First-principles data

At the r²SCANh level, NaAuGa2S4 in Cm shows an energy of formation of -0.83 eV/atom.

At the r2SCAN meta-GGA level, Sc6LuSe8 in P63mc shows an energy of formation of -1.92 eV/atom.

At the r2SCAN meta-GGA level, Sc4MgB6 in Cmmm shows an energy of formation of -0.70 eV/atom.

At the GGA-PBEsol level, Zn2BePd3 in P4/mmm shows an energy of formation of -0.60 eV/atom.